Computed values

| Crystal | Space group | Theory | Result |
|---|---|---|---|
| V2FeGa | F-43m | DFT-r2SCAN | electrons per atom (filled shells, V 3d) 4.0; band centre from the Fermi level (filled shells, V 3d) -1.76 eV; electrons per atom (filled shells, Fe 3d) 6.8; band centre from the Fermi level (filled shells, Fe 3d) -2.41 eV; electrons per atom (filled shells, Ga 4s) 1.2; band centre from the Fermi level (filled shells, Ga 4s) -7.57 eV |
| ThPaSbN2 | I4mm | DFT-r2SCAN | electrons per atom (filled shells, Pa 5f) 1.6; band centre from the valence band top (filled shells, Pa 5f) -2.43 eV; electrons per atom (filled shells, Sb 5s) 1.5; band centre from the valence band top (filled shells, Sb 5s) -8.90 eV; electrons per atom (filled shells, Sb 5p) 3.6; band centre from the valence band top (filled shells, Sb 5p) -1.88 eV |
| RbMnIBr2 | P2_1/m | r2SCAN+U+rVV10 | electrons per atom (filled shells, Rb 4p) 6.0; band centre from the valence band top (filled shells, Rb 4p) -9.57 eV; electrons per atom (filled shells, Mn 3d) 5.2; band centre from the valence band top (filled shells, Mn 3d) -3.20 eV; electrons per atom (filled shells, I 5p) 5.6; band centre from the valence band top (filled shells, I 5p) -0.85 eV |
| BaPdGa4 | Pmma | DFT-r2SCAN | electrons per atom (filled shells, Ba 5p) 5.9; band centre from the Fermi level (filled shells, Ba 5p) -13.90 eV; electrons per atom (filled shells, Pd 4d) 9.2; band centre from the Fermi level (filled shells, Pd 4d) -4.14 eV; electrons per atom (filled shells, Ga 4s) 1.2; band centre from the Fermi level (filled shells, Ga 4s) -6.00 eV |
| Cs2CaP2O6 | R-3m | DFT-r2SCAN | electrons per atom (filled shells, Cs 5p) 5.9; band centre from the valence band top (filled shells, Cs 5p) -6.60 eV; electrons per atom (filled shells, P 3p) 1.5; band centre from the valence band top (filled shells, P 3p) -5.19 eV; electrons per atom (filled shells, O 2p) 5.1; band centre from the valence band top (filled shells, O 2p) -2.78 eV |
| C9H8F7NSi | P-1 | r2SCAN+rVV10 | electrons per atom (filled shells, N 2p) 3.2; band centre from the valence band top (filled shells, N 2p) -3.52 eV; electrons per atom (filled shells, H 1s) 0.7; band centre from the valence band top (filled shells, H 1s) -5.22 eV; electrons per atom (filled shells, Si 3p) 1.0; band centre from the valence band top (filled shells, Si 3p) -6.26 eV |
| C15H5BBr6F2N2 | C2/c | r2SCAN+rVV10 | electrons per atom (filled shells, C 2p) 2.6; band centre from the valence band top (filled shells, C 2p) -5.09 eV; electrons per atom (filled shells, H 1s) 0.7; band centre from the valence band top (filled shells, H 1s) -5.63 eV; electrons per atom (filled shells, B 2p) 1.0; band centre from the valence band top (filled shells, B 2p) -7.20 eV |
| C5H4O2 | Pna21 | r2SCAN+rVV10 | electrons per atom (filled shells, C 2p) 2.7; band centre from the valence band top (filled shells, C 2p) -5.07 eV; electrons per atom (filled shells, H 1s) 0.7; band centre from the valence band top (filled shells, H 1s) -5.91 eV; electrons per atom (filled shells, O 2p) 4.5; band centre from the valence band top (filled shells, O 2p) -4.02 eV |
| La2Ni5Pt5 | Pmmm | DFT-r2SCAN | electrons per atom (filled shells, La 5d) 2.2; band centre from the Fermi level (filled shells, La 5d) -3.22 eV; electrons per atom (filled shells, La 4f) 0.2; band centre from the Fermi level (filled shells, La 4f) -2.07 eV; electrons per atom (filled shells, Ni 3d) 8.8; band centre from the Fermi level (filled shells, Ni 3d) -1.69 eV |
| KPt6AgB2 | P6/mmm | DFT-r2SCAN | electrons per atom (filled shells, B 2p) 2.5; band centre from the Fermi level (filled shells, B 2p) -5.31 eV |
| Ba3Ga8Sn3 | C2/m | DFT-r2SCAN | electrons per atom (filled shells, Sn 5s) 1.4; band centre from the Fermi level (filled shells, Sn 5s) -7.26 eV; electrons per atom (filled shells, Sn 5p) 2.8; band centre from the Fermi level (filled shells, Sn 5p) -2.95 eV |
| VNi4P2 | P4_2/mnm | DFT-r2SCAN | electrons per atom (filled shells, V 3d) 3.9; band centre from the Fermi level (filled shells, V 3d) -1.73 eV; electrons per atom (filled shells, Ni 3d) 8.8; band centre from the Fermi level (filled shells, Ni 3d) -2.47 eV; electrons per atom (filled shells, P 3p) 3.8; band centre from the Fermi level (filled shells, P 3p) -5.70 eV |
| Ba2ZnTaO6 | Fm-3m | DFT-r2SCAN | electrons per atom (filled shells, Ba 5p) 5.9; band centre from the Fermi level (filled shells, Ba 5p) -10.16 eV; electrons per atom (filled shells, Zn 3d) 9.9; band centre from the Fermi level (filled shells, Zn 3d) -4.65 eV; electrons per atom (filled shells, Ta 5d) 2.4; band centre from the Fermi level (filled shells, Ta 5d) -3.24 eV |
| La8Zn2Ge | C2/m | DFT-r2SCAN | electrons per atom (filled shells, La 5d) 2.4; band centre from the Fermi level (filled shells, La 5d) -1.22 eV; electrons per atom (filled shells, La 4f) 0.1; band centre from the Fermi level (filled shells, La 4f) -0.82 eV; electrons per atom (filled shells, Zn 3d) 9.9; band centre from the Fermi level (filled shells, Zn 3d) -7.09 eV |
| In2V2O7 | Cm | r2SCAN+U | electrons per atom (filled shells, O 2p) 4.9; band centre from the valence band top (filled shells, O 2p) -4.46 eV |
| IrInSb | F-43m | DFT-r2SCAN | electrons per atom (filled shells, Ir 5d) 8.3; band centre from the Fermi level (filled shells, Ir 5d) -2.58 eV; electrons per atom (filled shells, In 5s) 1.2; band centre from the Fermi level (filled shells, In 5s) -5.97 eV; electrons per atom (filled shells, In 5p) 1.9; electrons per atom (filled shells, Sb 5s) 1.5 |